Simulation summary

Sn$_2$Se$_5$ (space group C2/m) by HSE06 → frequency of the lowest Γ-point optical mode (negative values denote imaginary frequencies) -133.7 1/cm